Simulation summary

amorphous SiO2 film surface with an areal OH density of 4.1/nm², reaction C2H5O* + H2 → EtOH + H* at a full inhibitor layer of ethanol (bound by EtOH + OH* → C2H5O* + H2O; 3.4 per nm²), 1.45 nm² surface unit cell by r2SCAN+rVV10 (remark: this method missed its lab check on layers' densities and losses; one patch of a glass that a learned potential made; the saddle covers only part of the step; the slab has a lower form) → E_a from the adsorbed state 2.24 eV, TS energy relative to separated reactants 2.14 eV
otherwise adsorbate-free Si(001)-(2×1), reaction CH3* → CH2* + H* (decomposition of an adsorbed fragment; the group's H moves to a surface Si atom that is two bonds from its site, and its C atom bonds to a surface Si atom that is bonded to its site) at the two atoms of one dimer (Si-CH3 and Si-H), surface cell area 2.36 nm² by rev-vdW-DF2//r2SCAN+rVV10 (remark: r2SCAN+rVV10 missed its lab check on barriers; a bare dimer is flat rather than buckled in some state; a state with two lone dangling bonds may have a lower, spin-polarized form) → activation energy E_a 2.11 eV, reverse reaction barrier 1.54 eV